compound, symmetry, case, method, remark, result
"methyl-terminated amorphous SiO₂ with residual OH (2.8 Si-CH₃ and 1.4 OH per nm²), a model of SiOCH", -, "reaction [C4H12NSi]* + Ru(chd)(CO)3 → [C4H12NSi]Ru(chd)(CO)2* + CO (Ru(chd)(CO)3 = tricarbonyl(1,3-cyclohexadiene)ruthenium) at a full inhibitor layer of bis(dimethylamino)dimethylsilane (bound by SiMe2(NMe2)2 + H* → SiC4H12N* + C2H7N; 0.7 per nm²), supercell area of 1.45 nm²", r²SCAN+rVV10, an unconfirmed saddle; one patch of a glass that a learned potential made; the slab may have a lower form, Bader charge of the reacting N atom at the transition state -1.47 e; Bader charge of the reacting Ru atom at the transition state 0.80 e; Bader charge of the reacting C atom at the transition state 1.13 e
the gas-phase dissociative ionization e⁻ + SiF3(dmae) → SiF3⁺ + dmae + 2 e⁻, -, dmae: 2-dimethylaminoethoxo, r²SCAN-D4//ωB97X-D3(BJ), not checked against measurements, thermochemical threshold energy at 0 K 14.33 eV
Ti at the (20-21)[1-210] symmetric tilt grain boundary in hcp Ru, -, "substituting on the most compressed Ru site, one solute atom per 0.72 nm²", r2SCAN, this method missed its lab check, segregation energy from a substitutional site in bulk Ru (negative if bound) 0.01 eV
CH₃C(CH)CH₂(a) → CH₃C(CH)CH(a) + H(a) on RhAl(110)-Al/Rh, -, -, RPBE//rev-vdW-DF2, not checked against measurements, reaction energy (each species adsorbed separately) 0.16 eV
the Σ17 (334)[1-10] symmetric tilt grain boundary in rock-salt MgO, -, -, r2SCAN, "from thin grains and few k-points, so it can be tenths of an eV off", highest occupied level relative to the bulk valence band maximum 0.52 eV; lowest empty level relative to the bulk conduction band minimum -0.97 eV
rutile TiO₂, P4₂/mnm, "V_O–Hᵢ center, charge +1, C2v symmetry, local vibrational mode: the highest of 2", r2SCAN, the perfect host has unstable modes in r2SCAN; the H fills the vacancy, "harmonic wavenumber 1170 cm-1; harmonic wavenumber (78-site cell, one k-point) 1144 cm-1; harmonic wavenumber (D in place of the defect's H) 877 cm-1"
Al, Fm3̄m, "stretched equally in all directions within (110), thickness unconstrained", PBEsol, not checked against measurements; in r2SCAN an instability sets in before the peak, ideal biaxial strength (first peak of the true stress) 12.1 GPa; engineering biaxial strain at the peak stress 22 %
CoSi, P213, "randomly placed C atoms on Si sites, 3.1 per 100 lattice sites, or 6% of the Si sites", PBEsol, -, density 6.83 g/cm³; volume change from the perfect crystal with as many sites (uncertain by 0.5 points or more) -0.9 %
Si, Fd3̄m, "intrinsic stacking fault (ISF) on (111), 3% compressive strain normal to the plane, including the work done against the constant normal stress", HSE06 on r²SCAN geometries, not checked against measurements, fault energy 81.9 mJ/m²
gas-phase dissociative ionization e⁻ + AlMe(iPr) → Al(iPr)⁺ + CH3 + 2 e⁻, -, -, B2GP-PLYP-D3(BJ)//ωB97X-D3(BJ), not checked against measurements, thermochemical threshold energy at 0 K 8.99 eV
WH adsorbed on the W(110) surface, -, -, RPBE//rev-vdW-DF2, the same calculation in rev-vdW-DF2 missed its lab check, formation energy (against W(s) and H2(g)) 0.84 eV
C2 adsorbed on the Cu(111) surface, -, -, RPBE//rev-vdW-DF2, the same calculation in rev-vdW-DF2 missed its lab check, formation energy (against CH4(g) and H2(g)) 5.26 eV
NHCH₂CH₂N(a) → NCH₂CH₂N(a) + H(a) on NiAl(110)-Al/Ni, -, -, harmonic transition-state theory on r²SCAN+rVV10//rev-vdW-DF2, the same calculation in rev-vdW-DF2 missed its lab check on barriers, "log10 of the forward rate constant in s⁻¹ (200 °C) 4.0; log10 of the forward rate constant in s⁻¹ (300 °C) 5.6; log10 of the forward rate constant in s⁻¹ (400 °C) 6.8; log10 of the backward rate constant in s⁻¹ (300 °C, per site at unit coverages) 3.4"
monoclinic HfO2, P21/c, "Nb on Hf's site next to a vacancy of O, on the O site with 3 Hf neighbours at a mean 2.08 Å, net spin 0 μB at charge +3 and 1 μB at charge +2", r2SCAN, the pair isn't bound at some charges; such energies were too low in their lab check, vertical emission energy if radiative (electron capture at charge +3) 1.25 eV; vertical photoionization energy (electron release from charge +2) 3.35 eV
gaseous AsHEt, -, name: ethylhydridoarsenic, B2GP-PLYP-D3(BJ)//ωB97X-D3(BJ), -, adiabatic ionization energy 7.93 eV
gaseous CdI2⁺, -, "doublet, cation of: cadmium diiodide", ωB97X-D3(BJ), -, harmonic wavenumber (mode 1 of 4 in ascending order) 42 cm-1; harmonic wavenumber (mode 2 of 4 in ascending order) 43 cm-1; harmonic wavenumber (mode 3 of 4 in ascending order) 128 cm-1; harmonic wavenumber (mode 4 of 4 in ascending order) 274 cm-1
gas-phase dissociation BMe2(NEt2) → BMe2 + NEt2, -, -, PBE0-D3(BJ)//ωB97X-D3(BJ), not checked against measurements, bond dissociation energy at 0 K 5.06 eV
wurtzite BeO, -, "Hᵢ, charge +1, C3v symmetry, local vibrational mode: the only one, mainly a stretch of O-H", r2SCAN, -, isotope shift of the harmonic wavenumber (D in place of the defect's H) -1063.1 cm-1; harmonic H/D wavenumber ratio (D in place of the defect's H) 1.378; isotope shift of the harmonic wavenumber (¹⁸O in place of ¹⁶O at an O 0.96 Å from the defect's H) -10.9 cm-1
a-InGaZnO₄ model prepared by cooling at 270 K/ps, -, "O atom (neighbours Zn at 1.96 Å (which has 4 O), Zn at 1.98 Å (4 O), In at 2.05 Å (4 O); 2.93 Å from the defect) at an O vacancy (charge +2; the missing O was bonded to 1 In and 2 Zn; nearest metals Zn at 1.9 Å, Zn at 2.3 Å, In at 2.4 Å, Zn at 3.3 Å and In at 3.3 Å)", HSE06 on r²SCAN geometries, "such values missed their lab check; a learned potential made the glass; the sign means little, as η is near 1", quadrupole coupling C_Q of ¹⁷O 4.25 MHz; field-gradient asymmetry η 0.92
gas-phase reaction [Zn(OEt)2]2 → 2 Zn(OEt)2, -, -, a collision-limit estimate on ωB97M-V//PBE0-D3(BJ), not checked against measurements, log10 of an upper bound on the high-pressure rate constant in s⁻¹ (200 °C) 0.5; log10 of an upper bound on the high-pressure rate constant in s⁻¹ (300 °C) 3.8; log10 of an upper bound on the high-pressure rate constant in s⁻¹ (400 °C) 6.2
dissociative electron attachment to gas-phase MoOF₃ yielding MoOF₂⁻ + F, -, -, CCSD(T)//ωB97X-D3(BJ), not checked against measurements; some of this molecule's thresholds have a large triples correction, thermochemical threshold energy at 0 K 2.87 eV
Zr-alloyed anatase TiO₂ with 2 Zr on the Ti sublattice per 8 formula units, -, "single quasirandom atomic arrangement, relaxed to σij = 0", LDA, the same calculation in r2SCAN+rVV10 missed its lab check; these methods wrongly put other TiO2 phases below rutile, energy relative to the rutile phase -41.2 meV per formula unit
dissociation of GeCl(OH)⁻ into Ge(OH) and Cl⁻ in the gas phase, -, -, ωB97M-V//ωB97X-D3(BJ), not checked against measurements, dissociation energy at 0 K 1.46 eV
free pair of neutral argon and molybdenum atoms, -, "lowest electronic state found, head-on collision, vs. center-of-mass energy", scalar-relativistic Hartree-Fock, not checked against measurements, distance of closest approach (at 1 eV) 2.486 Å; distance of closest approach (at 3 eV) 2.097 Å; distance of closest approach (at 10 eV) 1.731 Å; distance of closest approach (at 30 eV) 1.400 Å; distance of closest approach (at 100 eV) 1.066 Å; distance of closest approach (at 300 eV) 0.811 Å